First-principles data

| formula | symmetry | case | theory | result |
|---|---|---|---|---|
| L12 Mn3Ge | Pm-3m | -2.4% uniaxial strain along [001] | r2SCAN meta-GGA | wavenumber of the lowest-lying optical phonon at the Brillouin zone centre (negative if imaginary) 179.2 cm-1 |
| Ca3 O6 W1 | P2_1/c, No. 14 | +2.4% biaxial strain in the (100) plane | HSEsol+SOC | wavenumber of the lowest-lying optical phonon at the Brillouin zone centre (negative if imaginary) 74.48 cm-1 |
| Sn2Pt2S7Te | Cm | +1.8% shear strain between [001] and [010] | DFT (PBEsol) | wavenumber of the lowest-lying optical phonon at the Brillouin zone centre (negative if imaginary) 65.77 cm-1 |
| Mg1 N1 O1 Sc1 | P4/mmm, No. 123 | at 5 GPa | r2SCAN meta-GGA | wavenumber of the lowest-lying optical phonon at the Brillouin zone centre (negative if imaginary) 264.6 cm-1; orientation-averaged phonon thermal conductivity at 300 K 32.85 W/(m K); basal-plane (⊥ c) lattice thermal conductivity at T = 300 K 33.28 W/(m K); lattice thermal conductivity parallel to c (300 K) 32.01 W/(m K); average lattice thermal conductivity of the isotopically pure crystal at 300 K 33.88 W/(m K) |
| Br5 Cs2 Hf1 I1 | I4mm, No. 107 | -1% uniaxial strain along [110] | DFT (PBEsol) | wavenumber of the lowest-lying optical phonon at the Brillouin zone centre (negative if imaginary) 20.63 cm-1; direction-averaged optical dielectric constant 3.669; static refractive index n(0) averaged over directions 1.915 |
| Cd3 Hf2 In6 La1 | C2/m, No. 12 | on the lattice of LaHf2Zn3In6 | MACE-MPA-0 (machine-learned potential) | wavenumber of the lowest-lying optical phonon at the Brillouin zone centre (negative if imaginary) 61.03 cm-1 |
| PdTe | R3m | - | MACE-MPA-0 (machine-learned potential) | wavenumber of the lowest-lying optical phonon at the Brillouin zone centre (negative if imaginary) 57.60 cm-1 |
| Be1 Cd1 Te4 Zn2 | R3m, No. 160 | - | r2SCAN meta-GGA | wavenumber of the lowest-lying optical phonon at the Brillouin zone centre (negative if imaginary) 28.85 cm-1; direction-averaged optical dielectric constant 7.549; static refractive index n(0) averaged over directions 2.748 |
| Hf6 N2 O1 | P-31m, No. 162 | at 7.5 GPa | r2SCAN meta-GGA | wavenumber of the lowest-lying optical phonon at the Brillouin zone centre (negative if imaginary) 104.5 cm-1 |
| SnGe7C4 | P3m1 | +1% uniaxial strain along [11-20], other dimensions held | DFT (PBEsol) | wavenumber of the lowest-lying optical phonon at the Brillouin zone centre (negative if imaginary) 41.98 cm-1 |
| O2 Rb1 Sc1 | P6_3/mmc, No. 194 | +2% uniaxial strain along [1-100], other dimensions held | r2SCAN meta-GGA | wavenumber of the lowest-lying optical phonon at the Brillouin zone centre (negative if imaginary) 68.15 cm-1; direction-averaged optical dielectric constant 3.758; static refractive index n(0) averaged over directions 1.939 |
| F2 Ra1 Sr1 | R-3m, No. 166 | - | r2SCAN meta-GGA | wavenumber of the lowest-lying optical phonon at the Brillouin zone centre (negative if imaginary) 69.21 cm-1 |